First-principles data

Formula & Case & Functional & Remark & Orders of magnitude in uptake-rate ratio, oxidized Co over SiO$_{2}$, at 150 °C & Orders of magnitude in uptake-rate ratio, oxidized Co over SiO$_{2}$, at 250 °C & Orders of magnitude in uptake-rate ratio, oxidized Co over SiO$_{2}$, at 350 °C \\
\hline
native CoOx, as wurtzite CoO(0001) with 5.7 bridging OH per nm², versus non-crystalline SiO$_{2}$ with 4.1 OH per nm² & initial uptake of Hf(NO3)4 with no inhibitor, precursor partial pressure 10 Pa & transition-state theory on HSE06-D3(BJ)//r2SCAN+rVV10 (no better than guessing on published processes) & r2SCAN+rVV10 missed its lab check on sticking probabilities; first steps on ideal surfaces, not a film's selectivity; one patch of a glass that a learned potential made; the slab has a lower form; this approach missed its lab check on selectivity; uptake on oxidised Co may be too high & 3.4 & 4.0 & 4.3 \\